Simulation summary

We ran transition-state theory on optB88-vdW//r2SCAN+rVV10 (no better than guessing on published processes) on the initial uptake of bis(ethylbenzene)molybdenum with no inhibitor on a-MoO3 (4.1 OH/nm², model of Mo native oxide) vs. a-SiO2 (4.1 OH/nm²) (precursor at 10 Pa) (remark: r2SCAN+rVV10 missed its lab check on sticking probabilities; first steps on ideal surfaces, not a film's selectivity; one patch of a glass that a learned potential made; the limits are for a further step that takes 1 s or no time; the slab has a lower form; this approach missed its lab check on selectivity; uptake on SiO2 is rough; uptake on oxidised Mo may be too high) and found that its lower limit of log10 of the uptake rate on oxidised Mo over that on SiO2 (150 °C) is 0.0, its lower limit of log10 of the uptake rate on oxidised Mo over that on SiO2 (250 °C) is 2.0, its lower limit of log10 of the uptake rate on oxidised Mo over that on SiO2 (350 °C) is 2.6, its upper limit of log10 of the uptake rate on oxidised Mo over that on SiO2 (150 °C) is 3.2, its upper limit of log10 of the uptake rate on oxidised Mo over that on SiO2 (250 °C) is 6.3 and its upper limit of log10 of the uptake rate on oxidised Mo over that on SiO2 (350 °C) is 8.4.